DFT results

Crystal; Space group; Method; Remark; Result
As1 Au1 K1 Rb1; Ama2, No. 40; PET-OMAD-S (machine-learned potential); without LO-TO splitting; maximum zone-center phonon frequency (no LO-TO splitting) 209 cm-1
Mg3 Sc4 Zr1; P4/mmm, No. 123; r²SCAN; -; atomic volume 24 A^3/atom
MgLu2O4; Cmce; HLE17; -; effective mass of electrons 0.39 m_0
CsMnAs; P4/nmm; r2SCAN+D3(BJ); "not the ground state; doubtful: it relaxed to a cell whose proportions differ from the given one's by over 8%"; net magnetization 1.6 μB/atom